First-principles data

We ran RPBE on interstitial C at an asymmetric Σ75 (3 -4 0)/(2 -11 10) GB in fcc Ir, 52.2° (site ranked 19 of 160 by stability with a machine-learned interatomic potential (1 = most stable), 0.9 solute atoms/nm²) (remark: not checked against measurements) and found that its energy of segregation from the most favorable bulk Ir site (negative for exothermic segregation) is -1.22 eV.